Calculated properties

Formula & Symmetry & Functional & Remark & Energy relative to the composition-weighted average of CsLi3Ta4S12 and CsLi3Nb4S12 in their Im-3 forms [meV atom⁻¹] \\
\hline
CsLi3Ta2Nb2S12 & No. 12 & SCAN & doubtful: it includes the strain energy of another functional's geometry & -0.455 \\